According to LAK with a full core hole on r2SCAN geometries, an O atom (neighbours Ga at 1.90 Å (which has 5 O), In at 2.16 Å (5 O), In at 2.17 Å (6 O); 3.92 Å from the defect) at an O vacancy (charge 0; the missing O was bonded to 1 In and 2 Ga; nearest metals Ga at 1.4 Å, Ga at 1.7 Å, In at 2.3 Å, Ga at 3.5 Å and Zn at 3.6 Å) in amorphous In-Ga-Zn-O (In:Ga:Zn = 2:3:1) (1 eV smearing, energy calibration from the experimental ZnO peak position) (remark: not checked against measurements; a learned potential made the glass) has a peak cross-section of the O K-edge absorption (1st of 3 peaks) of 1.13 Mb, a peak cross-section of the O K-edge absorption (2nd of 3 peaks) of 0.73 Mb and a peak cross-section of the O K-edge absorption (3rd of 3 peaks) of 0.50 Mb. At the PBE0-D3(BJ)//ωB97X-D3(BJ) level, the gas-phase dissociative electron attachment e⁻ + LaH(NEtMe)2 → LaH(NEtMe)⁻ + NEtMe (remark: not checked against measurements) shows a thermochemical threshold energy at 0 K of 2.84 eV.